{"compound": "bixbyite In2O3", "space_group": "Ia-3", "system": "vanadium (V, which isn't a vacancy) on In's site, charge 0, spin 1, on the In site with 6 O at a mean 2.19 Å, about C2 symmetry, nucleus: In with 6 O at 2.13 to 2.24 Å, 3.82 Å from the atom with the most spin, mean of 2 alike", "method": "HSE06", "quadrupole coupling eQVzz/h of ¹¹⁵In [MHz]": 140, "field-gradient asymmetry η": 0.77, "net spin on the atom (in its Voronoi cell) [electrons]": 0.001, "net s spin on the atom (in its PAW sphere) [electrons]": 0.001, "net p spin on the atom (in its PAW sphere) [electrons]": 0.001}